Simulation summary

compound & symmetry & case & method & remark & result \\
\hline
α-quartz SiO2(0001) with 9.7 geminal silanols per nm² & - & N atom (in C12H33N4Zr; bonded to 2 C and Zr; one of 3 alike) of reacted Zr(NEtMe)4 (turned into C12H33N4Zr (with H from the slab, on O)), coverage 0.70 per nm² & HSE06 ΔSCF on r²SCAN+rVV10 geometries & not checked against measurements; other products may be lower & N 1s core-level shift (CLS) referenced to N bonded to 2 C and Zr in a free Zr(NMeEt)4 molecule -0.01 eV \\
amorphous InGaZnO4 of low density (5.24 g/cm³) & - & O atom (bonded to 3 In and 1 Zn; 3.48 Å from the defect) at interstitial H (charge +1; as a hydroxyl; nearest metals Ga at 2.3 Å, Zn at 2.6 Å, In at 2.6 Å, Zn at 3.1 Å and Zn at 3.4 Å) & DFT (r2SCAN) & not checked against measurements; a learned potential made the glass; without the cell's charged background, about 0.2 eV higher per unit of positive charge; with the core hole its sign may differ & initial-state O 1s core-level shift (CLS) from the mean O binding energy in the defect-free film 0.56 eV; initial-state O 1s core-level binding energy shift relative to the same atom in the defect-free structure 0.42 eV \\
bare Ru(0001) & - & reaction HfCp2Cl2 → Hf(C5H5)2Cl* + Cl* (HfCp2Cl2 = dichlorobis(cyclopentadienyl)hafnium) at a full inhibitor layer of bis(dimethylamino)dimethylsilane (bound by SiMe2(NMe2)2 → SiC6H17N2* + ½ H2; 1.9 per nm²), less one molecule per cell,, 1.57 nm² cell & rev-vdW-DF2//r²SCAN+rVV10 & not checked against measurements & reaction energy from the separated reactants to the adsorbed products -0.65 eV \\
pristine Mo(110) & - & MoO2Cl2 adsorbed on a full inhibitor layer of 1,2,4-triazole (bound by triazole → C2H3N3*; 2.6 per nm²), less one molecule per cell,, 1.54 nm² cell & optB88-vdW//r²SCAN+rVV10 & not checked against measurements & E_ads of the molecule (negative = bound) -4.61 eV \\
monoclinic HfO2 & P21/c & interstitial H next to interstitial H, charge -1, spin 1/2, about Ci symmetry, nucleus: Hf with 7 O at 2.04 to 2.25 Å, 4.39 Å from the atom with the most spin, mean of 2 alike & r²SCAN on HSE06 geometries & this charge is never the stable one & integrated spin magnetization in the atom's Voronoi volume 0.009 electrons \\
Si (Fd-3m) with As on 3.12% of the Si sites (1.5×10²¹ cm⁻³) & - & periodic array of neutral dopants, at the undoped r2SCAN lattice, no spin-orbit coupling & HSE06 on r²SCAN geometries & this method missed its lab check & computed bandgap shift upon doping, measured between the host-like band edges -0.047 eV \\
MoH(NH2)Cp2 adsorbed on Mo/N-terminated β-Mo2N(001) & - & - & rev-vdW-DF2 & some starts fell apart, so it may be short-lived & minimum Mo-Mo bond length between adsorbate and surface 2.87 Å; smallest bond length between C of the adsorbate and Mo of the surface 2.32 Å; smallest bond length between H of the adsorbate and Mo of the surface 1.86 Å; smallest bond length between N of the adsorbate and Mo of the surface 2.12 Å; length of the longest Mo-C bond within the adsorbed species 2.60 Å; d_max(C-C) within the adsorbate 1.51 Å \\
gaseous Ni(C2H5)Cp & - & - & ωB97X-D3(BJ) & - & magnitude of the dipole moment 1.87 D \\